Calculated properties

crystal; case; theory; remark; result
dissociation of adsorbed CH3N into adsorbed CH3 and N on the Al/Sc-terminated Al3Sc(111) surface; -; r²SCAN+rVV10//rev-vdW-DF2; the same calculation in rev-vdW-DF2 missed its lab check; activation energy from the adsorbed reactant 2.11 eV
Nb(CH3)3Cl2(ads) → Nb(CH3)3Cl(ads) + Cl(ads) on Si-terminated NbSi2(10-12); -; optB88-vdW//rev-vdW-DF2; "the same calculation in rev-vdW-DF2 missed its lab check; the barrier may be too low, as DFT didn't follow the whole path"; "activation energy from the adsorbed reactant 0.27 eV; apparent activation barrier, referenced to the gas-phase reactant -1.30 eV"
the reaction CHOH* → HCO* + H* on Mo(321); -; RPBE//rev-vdW-DF2; -; activation energy from the adsorbed reactant 0.50 eV
CNH2* dissociation into CNH* + H* on ScSi(010) (Sc/Si termination, c < a < b setting); -; rev-vdW-DF2; "this method missed its lab check; the program warned about an electronic state"; activation energy from the adsorbed reactant 0.89 eV
reaction IrO(MeCp)* → IrO* + (MeCp)* on Ir(211); -; rev-vdW-DF2; this method missed its lab check; activation energy from the adsorbed reactant 0.24 eV
the reaction H2O* → OH* + H* on Ru(0001) precovered with 11.8 O per nm²; 1.02 nm² cell; RPBE//rev-vdW-DF2; the layer rearranges into a higher form than its reference, and a lower one may exist; activation energy from the adsorbed reactant 1.58 eV
the reaction SiClN(CH3)2* → N(CH3)2* + SiCl* on Si-terminated IrSi(011) (axes b < a < c); -; RPBE//rev-vdW-DF2; -; activation energy from the adsorbed reactant 0.60 eV
the reaction Ti(N(CH3)2)Cl* → TiCl* + N(CH3)2* on Si-terminated C54-TiSi2(111); -; r²SCAN+rVV10//rev-vdW-DF2; the same calculation in rev-vdW-DF2 missed its lab check; activation energy from the adsorbed reactant 0.20 eV
the reaction C2H5* → CH3* + CH2* on Pt(111); -; r²SCAN+rVV10//rev-vdW-DF2; the same calculation in rev-vdW-DF2 missed its lab check; activation energy from the adsorbed reactant 1.62 eV
the reaction CHCHCHCH* → CHCHCH* + CH* on Al-terminated θ-CuAl2(001); -; RPBE//rev-vdW-DF2; -; activation energy from the adsorbed reactant 1.12 eV
the reaction CH3C(CH2)NH2* → CH2C(CH2)NH2* + H* on Cu(111); -; optB88-vdW//rev-vdW-DF2; the same calculation in rev-vdW-DF2 missed its lab check; "activation energy from the adsorbed reactant 1.23 eV; apparent activation barrier, referenced to the gas-phase reactant 0.32 eV"
Mo(NH3)(CO)2* → Mo(CO)2* + NH3* on the Mo/N-terminated β-Mo2N(001) surface; -; r²SCAN+rVV10//rev-vdW-DF2; "the same calculation in rev-vdW-DF2 missed its lab check; the surface itself rearranges"; activation energy from the adsorbed reactant 1.39 eV
dissociation of adsorbed CO2 into adsorbed CO and O on the N/Ti-terminated TiN(100) surface; -; optB88-vdW//rev-vdW-DF2; the same calculation in rev-vdW-DF2 missed its lab check; "activation energy from the adsorbed reactant 0.47 eV; apparent activation barrier, referenced to the gas-phase reactant -0.44 eV"
the reaction Rh(C2H4)2(acac)* → Rh(C2H4)2* + acac* on Rh(111); acac: acetylacetonate; optB88-vdW//rev-vdW-DF2; "the same calculation in rev-vdW-DF2 missed its lab check; it probably has a faster way to split"; "activation energy from the adsorbed reactant 0.45 eV; apparent activation barrier, referenced to the gas-phase reactant -2.03 eV"
loss of N(CH3)3 from surface-bound AlH(N(CH3)3), giving AlH* + N(CH3)3*, on Al/Rh-terminated RhAl(110); -; rev-vdW-DF2; "this method missed its lab check; further bonds break past the saddle"; activation energy from the adsorbed reactant 1.18 eV
the reaction CCCC* → 2 C2* on Al-terminated RuAl(100); -; optB88-vdW//rev-vdW-DF2; the same calculation in rev-vdW-DF2 missed its lab check; activation energy from the adsorbed reactant 0.57 eV
Al(CH3CH(CH2)CH3)Cl(ad) dissociation to AlCl(ad) + CH3CH(CH2)CH3(ad) over Al3Ti(110) with Al termination; -; RPBE//rev-vdW-DF2; -; activation energy from the adsorbed reactant 0.47 eV
SiClCH3 dissociation into CH3 and SiCl on the Si-terminated (011) surface of PtSi (lattice axes b < a < c); -; rev-vdW-DF2; this method missed its lab check; activation energy from the adsorbed reactant 1.13 eV
formation of cyclo[CCCH2CH2CHCHCHCH2]* and H* from cyclo[CCH2CH2CHCHCHCH2CH]* on the IrAl(110) facet with Al/Ir termination; -; rev-vdW-DF2; this method missed its lab check; activation energy from the adsorbed reactant 0.03 eV
elementary step CHCCHCHC(ad) → CHCCH(ad) + CHC(ad) on ε-TaN(10-11) terminated by N atoms; -; RPBE//rev-vdW-DF2; the barrier may be far too high, as the path may not begin at the reactant's lowest pose; activation energy from the adsorbed reactant 1.44 eV
CNH(ads) → CN(ads) + H(ads) on Si-terminated NiSi2(111); -; optB88-vdW//rev-vdW-DF2; the same calculation in rev-vdW-DF2 missed its lab check; activation energy from the adsorbed reactant 0.61 eV
the reaction SiClN(C(CH3)(NCH3))(CH3)* → SiN(C(CH3)(NCH3))(CH3)* + Cl* on Si-terminated MnP-type RhSi(011) (axes b < a < c); -; optB88-vdW//rev-vdW-DF2; "the same calculation in rev-vdW-DF2 missed its lab check; the saddle has no imaginary mode on a rigid slab"; activation energy from the adsorbed reactant 0.30 eV
reaction RuCl(CO)3* → RuCl(CO)2* + CO* on Ru/Si-terminated CsCl-type RuSi(110); -; optB88-vdW//rev-vdW-DF2; "the same calculation in rev-vdW-DF2 missed its lab check; the saddle has no imaginary mode on a rigid slab"; activation energy from the adsorbed reactant 0.22 eV
the reaction SiI3N(C(CH3)(NCH3))(CH3)* → SiI2N(C(CH3)(NCH3))(CH3)* + I* on Co/Si-terminated CoSi(100); -; rev-vdW-DF2; "this method missed its lab check; a lower, chelated state may have been missed; the saddle is mainly another motion than the bond's breaking"; activation energy from the adsorbed reactant 0.05 eV
release of N,N'-dimethylacetamidinate from adsorbed Al(Me-amd)(C2H5) as Me-amd*, leaving Al(C2H5)*, on Al/Ni-terminated NiAl(110); Me-amd: N,N'-dimethylacetamidinate; optB88-vdW//rev-vdW-DF2; "the same calculation in rev-vdW-DF2 missed its lab check; DFT didn't follow the whole path"; activation energy from the adsorbed reactant 0.65 eV
the reaction CHC* → C2* + H* on Si-terminated CoSi2(111); -; rev-vdW-DF2; this method missed its lab check; activation energy from the adsorbed reactant 1.43 eV
the reaction cyclo[CH(O)CHCHCHCH]* → cyclo[CCHCH(O)CHCH]* + H* on W(110); -; RPBE//rev-vdW-DF2; -; activation energy from the adsorbed reactant 0.82 eV
cleavage of hydrogen from surface-bound CHNH2, with CNH2 and H both staying adsorbed, on tetragonal WSi2(112) terminated by silicon; -; optB88-vdW//rev-vdW-DF2; "the same calculation in rev-vdW-DF2 missed its lab check; the surface itself rearranges"; activation energy from the adsorbed reactant 0.99 eV
dissociation of adsorbed CH3N(C)CH2CH2N(C)CH3 into adsorbed CH3N(C)CH2CH2N(C)CH2 and H on the Al/Co-terminated CoAl(110) surface; -; r²SCAN+rVV10//rev-vdW-DF2; "the same calculation in rev-vdW-DF2 missed its lab check; the slab's lower magnetic state isn't used"; activation energy from the adsorbed reactant 1.26 eV